Calculations on an O atom (bonded to 2 In and 1 Ga; 2.93 Å from the defect) at interstitial H (charge -1; as H on metal; nearest metals Ga at 1.7 Å, Zn at 1.9 Å, Ga at 2.4 Å, Ga at 2.6 Å and Ga at 3.2 Å) in InGaZnO4 quenched into the amorphous state at 3 K ps⁻¹ with r2SCAN meta-GGA (remark: not checked against measurements; a learned potential made the glass; usually not the lowest form at this charge; without the cell's charged background, about 0.2 eV higher per unit of positive charge; with the core hole its sign may differ) yield an initial-state chemical shift of the O 1s binding energy from its mean in the defect-free film of -0.32 eV and an initial-state oxygen 1s core-electron binding energy minus that of the same atom without the defect of -0.22 eV.